Relaxed structures from a DFT study of interstitial C near the interface of amorphous Al2O3 on amorphous InGaZn4O7

They can include metastable forms and reference structures, such as a clean host or a free molecule. Learned potentials proposed many of the starting structures, and made any amorphous part.

A periodic cell (Al104CGa22In22O310Zn88, charge +4), relaxed in HSE06:
547
Lattice="11 11 0 -11 11 0 0 0 25.5228" pbc="T T T"
Zn -0.641 7.855 0.015
O 2.161 11.287 -0.002
Al 3.606 12.316 0.002
Al -7.437 12.353 0.002
Zn 3.555 15.416 0.002
O -2.563 7.738 0.069
Zn 0.534 12.325 0.114
O -5.469 14.987 0.071
Zn -0.641 18.854 0.095
Zn 0.527 1.378 0.161
O 5.535 14.931 0.157
O -2.574 18.635 0.161
Al -0.322 4.593 0.331
Zn -5.926 8.619 0.345
Ga -4.368 11.541 0.306
Al -0.345 15.574 0.341
Zn 5.091 8.534 0.393
Zn 2.174 6.966 0.457
O -4.015 9.78 0.55
Ga 6.631 11.436 0.49
In -3.601 16.709 0.492
Zn 2.15 18.046 0.492
In -3.509 5.767 0.595
O 6.961 9.656 0.611
O 3.218 8.814 0.776
O -7.784 8.884 0.774
O 3.082 5.562 1.441
O -5 7.174 1.403
Zn -2.431 13.306 1.407
Zn 8.591 13.296 1.385
O 2.983 16.591 1.417
O 6.012 7.067 1.499
O 3.985 12.808 1.67
O -7.134 12.947 1.655
O -0.585 1.617 1.817
O -0.583 12.544 1.793
O -4.337 12.491 1.898
In -3.234 8.41 2.015
O -3.283 15.066 1.978
O -3.269 3.961 2.069
O -0.108 4.487 2.109
In 7.764 8.359 2.134
O 6.843 12.334 2.095
In -5.416 14.279 2.09
O 1.042 7.467 2.195
In 5.684 14.155 2.235
O -0.173 15.456 2.152
O 1.082 18.589 2.214
O -2.259 6.57 2.409
Zn 4.456 17.472 2.357
Zn 4.493 6.379 2.545
Zn 1.471 5.571 2.63
Zn 2.434 8.818 2.611
Zn 1.381 16.674 2.619
Zn -8.455 8.962 2.654
Zn -0.195 10.876 2.706
Zn 10.722 10.957 2.745
O -2.068 17.763 2.846
O -1.453 9.384 2.889
O -1.489 20.477 2.886
O 1.742 10.602 3.038
Ga 3.086 11.898 2.993
Ga -8.006 11.99 2.999
O -9.356 10.677 3.065
Zn 0.361 13.732 3.124
Zn 0.31 2.829 3.181
Zn -0.509 7.678 3.34
Zn -4.824 11.232 3.277
O 4.844 15.798 3.301
Zn -0.434 18.827 3.44
O -6.692 10.806 3.545
O -6.119 15.692 3.544
In -2.076 4.868 3.576
O -4.027 9.453 3.59
In -1.983 15.814 3.581
O -7.114 7.841 3.693
O 3.799 7.821 3.718
O 6.951 9.456 3.692
O 2.115 2.422 3.824
O 4.418 10.913 3.829
Zn 6.351 11.553 3.793
O 2.194 13.355 3.781
O -3.15 11.874 4.277
Zn 5.181 9.012 4.362
Ga -2.321 10.208 4.402
O 5.393 13.413 4.433
O 2.014 5.406 4.545
Zn -5.614 8.806 4.547
Ga 8.694 10.031 4.544
O 1.959 16.422 4.5
In 3.414 14.793 4.638
O -0.756 3.618 4.697
O -0.547 11.137 4.727
Zn -5.367 5.686 4.84
O 10.307 11.226 4.787
O -6.023 13.194 4.755
O -0.669 14.288 4.75
In 3.379 3.7 4.906
O 0.825 8.352 4.876
O 0.897 19.361 4.941
O -1.385 6.583 5.005
O -3.465 15.218 4.953
Zn -4.982 16.374 5.039
Zn 2.502 7.289 5.13
Zn 1.178 10.265 5.122
Zn -9.939 10.373 5.138
Zn 2.602 18.315 5.085
O -3.518 4.892 5.225
O 7.67 11.407 5.304
O -1.189 17.012 5.281
In -4.047 13.341 5.379
Zn -6.669 11.429 5.468
O -4.714 7.307 5.631
Zn 4.344 11.675 5.615
O -1.877 19.715 5.747
In 0.406 4.898 5.828
O 6.659 7 5.773
Zn -1.094 12.625 5.803
In 0.431 15.807 5.832
Ga -3.052 6.601 5.963
O -2.378 9.348 6.025
Ga -2.562 18.018 6.008
O -5.545 10.014 6.132
O -8.478 11.278 6.141
Zn 9.459 12.441 6.054
O 4.607 15.579 6.101
O 5.172 9.618 6.218
In 6.445 14.159 6.188
O 2.531 11.126 6.251
In -0.695 8.125 6.377
O -6.3 15.609 6.477
O 1.892 3.631 6.728
O 1.825 14.506 6.719
O -7.633 7.87 6.821
In -0.113 19.052 6.782
Zn 6.706 10.86 6.916
O 3.096 7.676 6.956
Zn -3.788 10.47 6.952
O -3.262 12.41 7.045
Zn 1.618 1.68 7.067
O 5.397 12.4 7.057
Zn 1.659 12.56 7.155
O 8.202 13.389 7.159
O 0.325 6.338 7.295
Zn 5.999 8.17 7.269
Zn 3.477 9.606 7.269
C -5.855 14.704 7.311
Zn -5.617 8.309 7.375
Zn -8.204 9.686 7.424
O -6.459 13.605 7.392
O 0.707 17.202 7.455
O -0.21 1.525 7.632
O 0.481 9.327 7.554
O -0.266 12.519 7.603
O 0.836 20.646 7.557
O -2.37 6.995 7.658
O -1.984 18.139 7.833
O -4.758 14.923 7.932
Zn 4.724 16.111 7.962
Zn 1.45 7.78 8.13
O 6.287 15.023 8.168
Zn 2.496 17.832 8.213
Zn 3.801 6.509 8.355
O 6.95 9.59 8.369
Ga 2.033 14.854 8.545
Zn -1.176 2.909 8.598
Ga 2.1 3.842 8.634
O -5.399 6.742 8.554
O 5.68 6.817 8.628
O -4.289 9.48 8.559
Zn 0.004 10.801 8.657
Zn 4.322 12.247 8.671
Zn -3.865 13.234 8.687
Zn -10.771 10.985 8.808
Zn -0.999 13.852 8.801
Zn -3.715 5.612 8.912
Zn -0.745 5.759 8.92
O -7.088 10.313 8.869
Zn -6.88 12.218 8.854
O 2.599 13.12 8.926
Zn 7.112 13.422 8.853
Zn -3.761 16.644 8.922
Zn -0.763 16.782 8.943
O 4.004 10.323 8.979
O -8.577 13.09 9.109
O -2.269 15.434 9.149
O 3.165 16.138 9.125
In -2.624 8.477 9.236
O -2.184 4.493 9.33
O 3.334 4.962 9.295
O 0.441 4.147 9.355
In 8.512 8.603 9.373
O 0.44 15.047 9.444
O 2.462 7.674 9.747
O -1.525 10.155 9.722
O 9.682 10.233 9.757
O 2.334 18.789 9.813
O -5.207 12.464 9.859
O 5.807 12.415 9.964
O -2.351 13.054 10.047
Zn 5.763 10.241 10.079
O 8.668 13.088 10.119
O -0.459 7.202 10.187
Zn -5.284 10.241 10.192
O 1.22 10.944 10.201
O -0.538 18.132 10.317
Zn -5.444 7.222 10.424
O -3.37 18.055 10.433
O -3.416 7.035 10.461
Zn 5.691 7.328 10.549
O -9.722 11.009 10.477
In -8.095 9.601 10.666
In 2.903 9.601 10.683
Ga 8.645 11.411 10.832
Ga -2.398 11.395 10.886
Ga 1.184 7.216 11.032
In 2.168 12.669 11.023
Ga -2.527 3.726 11.144
Ga -2.56 14.653 11.109
Ga 1.123 18.288 11.068
O -6.214 8.776 11.239
O 7.351 10.196 11.191
Zn 0.446 4.41 11.346
Zn 3.571 5.102 11.263
O 4.803 8.862 11.273
In -8.739 12.684 11.342
O -4.358 14.928 11.28
O 6.644 14.941 11.316
Zn 3.504 16.088 11.268
Zn -0.169 9.955 11.408
O -3.811 10.462 11.449
Ga -5.497 13.448 11.382
Ga 5.462 13.507 11.404
Zn 0.473 15.422 11.443
O 3.741 14.164 11.459
O -7.112 11.284 11.562
O -7.152 14.205 11.643
Zn -0.136 21.05 11.556
O -1.345 4.994 11.847
Zn -1.96 6.95 11.769
O 3.511 11.297 11.807
O -1.377 15.886 11.791
Zn -1.97 17.934 11.808
O 1.763 5.763 12.037
O -6.028 6.113 11.979
O 5.018 6.168 12.008
O 1.278 8.782 11.98
O 1.752 16.788 12.034
O 0.621 2.679 12.136
O -1.107 11.461 12.15
O 1.26 19.807 12.079
O 0.759 13.663 12.16
O 9.703 11.399 12.312
O -1.521 8.672 12.617
O -1.548 19.641 12.684
Zn -4.489 5.298 12.808
Zn -4.497 16.259 12.812
O -2.555 2.692 12.887
O -2.557 13.583 12.851
Zn -6.251 7.819 13
Zn 4.783 7.875 13.039
Zn 7.842 9.667 13.026
Zn -3.213 9.559 13.062
O 5.683 12.61 13.094
Ga -0.85 2.007 13.174
O -5.342 12.638 13.157
Ga -0.791 13.001 13.159
Al -6.791 11.468 13.275
Al 4.172 11.528 13.399
O -2.969 6.255 13.625
O -8.072 12.561 13.625
O -2.952 17.223 13.596
Zn 0.087 8.547 13.69
Zn 0.066 19.542 13.722
Zn -1.303 5.304 13.83
Zn -1.298 16.26 13.794
O 3.05 7.525 13.894
Zn -6.79 14.182 13.896
O 3.029 18.541 13.898
Al 2.057 6.061 14.064
O -4.64 8.33 14.094
O 6.429 8.375 14.076
Ga -3.87 13.401 14.14
Ga 7.122 13.417 14.132
Zn 4.326 14.27 14.104
Al 2.042 17.076 14.068
Zn 1.48 2.708 14.222
O 2.672 4.39 14.221
Zn 1.608 13.652 14.18
O 2.721 15.419 14.23
O 0.243 17.622 14.215
O 0.283 6.65 14.272
O -6.762 10.01 14.31
O 4.276 9.978 14.317
O 3.242 12.66 14.255
O 6.185 15.059 14.342
O -0.512 3.721 14.433
O 0.235 12.232 14.42
O -0.514 14.678 14.395
O -4.79 15.04 14.357
O 0.144 1.248 14.466
O -3.771 10.637 14.617
O 7.232 10.704 14.577
O 1.275 9.632 14.812
O 1.247 20.632 14.848
Al 2.893 8.931 14.942
Al -3.347 18.36 14.932
Al -3.435 7.315 14.998
Al -8.131 8.937 14.95
Al 5.842 9.786 15.244
Al -5.2 9.758 15.253
Al -10.658 10.981 15.574
Al 0.389 10.985 15.562
O -1.967 7.827 15.843
O -3.175 12.875 15.77
O 7.804 12.903 15.774
O -1.851 18.772 15.816
O -6.72 13.913 15.9
O 4.394 5.504 16.01
O 1.921 6.001 16.025
O -1.266 10.41 15.957
O 9.691 10.388 15.958
Al -2.854 11.163 15.993
Al 8.133 11.197 15.99
Al -4.963 15.883 15.976
O 4.337 16.677 16.005
O 1.829 17.022 15.991
Al 3.007 4.277 16.125
Al 0.271 6.669 16.104
Al -0.237 14.748 16.113
Al 5.893 15.767 16.077
O -4.205 17.473 16.148
Al 0.176 17.719 16.052
Al -0.284 3.745 16.151
O -4.199 6.359 16.229
O 4.588 14.239 16.165
Al 2.959 15.431 16.155
O 1.444 3.214 16.27
O 1.494 14.243 16.252
O -5.697 11.11 16.541
O 5.345 11.163 16.547
O -0.865 5.412 16.619
O -7.803 8.425 16.59
O 3.229 8.415 16.57
O -0.857 16.393 16.592
O -4.621 8.875 16.685
O 6.491 8.952 16.68
O -3.56 15.2 16.931
O -3.603 4.15 16.997
Al -1.247 8.943 16.958
Al -1.261 19.947 16.98
O 0.364 8.183 17.05
O -10.123 11.507 17.08
O 0.916 11.534 17.063
Al -6.237 12.718 17.066
Al 4.838 12.778 17.112
O 0.343 19.188 17.078
O -1.184 2.845 17.285
O -1.165 13.88 17.258
Al 3.483 6.383 17.355
Al 3.502 17.48 17.403
Al 1.618 12.994 17.542
Al -3.06 13.545 17.502
Al 1.573 1.969 17.566
Al -2.445 5.355 17.56
Al 7.936 13.514 17.557
Al -2.372 16.339 17.577
O -3.283 11.002 17.722
O 7.745 11.079 17.739
Al -4.588 7.438 17.789
Al 6.422 7.471 17.754
Al 1.971 8.628 17.81
Al 1.932 19.642 17.825
O 3.087 4.624 17.912
O 3.287 12.526 17.935
O 3.052 15.719 17.93
Al -4.93 10.214 17.955
Al 6.105 10.263 17.971
O -7.759 12.497 17.957
O -4.904 13.398 18.096
O 6.149 13.335 18.213
O -5.982 6.529 18.422
O 5.021 6.537 18.359
O -3.215 17.583 18.513
O -3.226 6.592 18.569
O 2.426 7.146 18.583
O -1.524 9.418 18.65
O 2.424 18.192 18.628
O -1.546 20.429 18.666
O -8.792 10.011 18.848
O 2.247 10.014 18.82
O 1.054 2.926 18.946
O 1.079 13.937 18.925
O 5.949 8.811 19.025
Al -0.839 3.066 19.133
O -1.832 4.582 19.116
O -5.054 8.805 19.06
O -2.26 12.9 19.078
Al -0.82 14.053 19.11
O -1.826 15.573 19.128
Al -2.073 11.131 19.218
Al 3.339 11.332 19.237
O 8.748 12.913 19.152
O -5.917 11.135 19.28
O 5.096 11.122 19.325
Al 8.93 11.149 19.257
Al -7.685 11.313 19.251
Al 2.481 4.157 19.477
Al 2.501 15.182 19.486
Al -5.296 14.092 19.661
Al 5.733 14.085 19.733
O 1.115 5.289 20.041
Al 5.165 5.925 20.007
Al -0.997 8.494 20.041
O -4.571 15.683 20.016
O -4.557 4.68 20.064
Al -5.826 5.911 20.064
O 0.729 8.401 20.103
O -7.081 14.083 20.08
O 3.934 14.101 20.099
O 1.128 16.287 20.076
Al -2.852 16.632 20.141
Al -1.017 19.513 20.063
Al -2.837 5.626 20.154
O -0.329 11.248 20.217
O 0.706 19.396 20.153
Al 2.014 6.948 20.293
O 10.653 11.241 20.256
Al 2.013 17.956 20.333
Al -9.835 10.131 20.41
Al 1.184 10.137 20.371
O -1.675 6.996 20.47
Al 5.014 8.643 20.522
O -3.256 10.779 20.539
O -1.73 18.025 20.457
O 3.55 5.566 20.586
Al -5.984 8.626 20.555
O 7.744 10.769 20.567
O 3.555 16.568 20.634
Al -4.908 11.326 20.794
O -8.576 11.414 20.776
O 2.438 11.427 20.762
O 3.294 8.326 20.947
Al 6.097 11.327 20.867
O -0.479 14.007 20.945
O -0.507 3.022 20.97
O -7.705 8.328 20.987
O 5.838 7.149 21.119
O -5.1 13.047 21.087
O -5.168 7.143 21.165
O 5.883 13.047 21.157
Al 0.534 4.369 21.396
Al 0.567 15.338 21.413
O -1.456 9.188 21.633
O -5.712 9.988 21.628
Al -0.246 12.398 21.641
Al -0.281 1.41 21.668
O 5.285 9.956 21.653
O -1.465 20.18 21.673
Al -6.749 13.591 21.79
Al 4.226 13.614 21.837
O 2.148 3.766 21.999
O -2.642 5.553 22.03
O 2.183 14.732 22.034
O -2.623 16.54 22.009
O 1.81 6.646 22.105
O 1.819 17.64 22.144
Al -1.988 7.294 22.184
Al 8.369 10.443 22.244
Al -2.618 10.457 22.201
Al -1.989 18.285 22.188
O -10.068 10.074 22.343
O 0.949 10.075 22.303
Al 3.26 5.321 22.438
O -1.761 12.088 22.48
O 9.226 12.074 22.546
Al 3.274 16.321 22.492
Al -8.675 11.31 22.558
Al 2.339 11.304 22.551
Al 2.959 8.049 22.721
O -7.056 12.128 22.729
O -6.319 15.051 22.743
Al -8.037 8.048 22.757
O 3.938 12.13 22.775
O 4.692 15.058 22.812
O 1.051 1.609 22.924
O -0.226 4.834 22.947
O -3.403 7.977 22.931
O 1.053 12.594 22.943
Al -5.041 7.204 23.036
Al 5.942 7.22 22.993
O 7.597 7.948 22.954
O -4.167 11.31 23.017
O 6.817 11.292 22.995
O -0.206 15.801 22.954
O -6.797 6.808 23.15
O 4.195 6.802 23.095
Al -2.048 4.571 23.327
O -0.581 7.503 23.304
Al -0.393 9.345 23.287
Al -5.977 10.572 23.337
O -3.442 14.367 23.337
Al -2.021 15.56 23.3
O -0.591 18.476 23.323
Al -0.408 20.323 23.322
Al 5.042 10.541 23.373
O 7.557 14.358 23.396
O -7.775 9.841 23.477
O 3.235 9.825 23.469
Al 7.881 12.633 23.542
Al -3.076 12.653 23.49
Al 0.845 6.34 23.633
Al 1.625 3.261 23.72
Al 0.848 17.33 23.669
Al 1.638 14.258 23.765
O -2.05 9.934 23.872
O 8.92 9.889 23.923
Al -4.97 15.204 23.856
O 2.264 5.084 24.038
Al 6.034 15.202 23.962
O -4.466 5.866 24.15
O 5.726 8.819 24.097
O -5.271 8.868 24.067
O 2.259 16.069 24.07
O -4.496 16.864 24.078
O 1.959 7.823 24.232
O 1.946 18.836 24.254
Al 7.622 8.844 24.539
Al -3.377 8.922 24.483
O -7.989 13.744 24.703
O 3 13.728 24.776
O 0.292 9.527 25.014
Al 2.123 9.535 24.99
Al -8.902 9.563 24.998
O -6.012 11.43 25.026
O 0.27 20.513 25.044
O 0.387 3.188 25.066
O -1.935 4.737 25.116
O 5.039 11.378 25.067
O 0.381 14.169 25.098
O -1.941 15.732 25.085
O -2.931 12.496 25.219
O 7.984 12.436 25.27
O 0.339 6.157 25.409
Zn 3.534 4.436 25.455
O -8.874 11.322 25.513
O 0.322 17.146 25.452
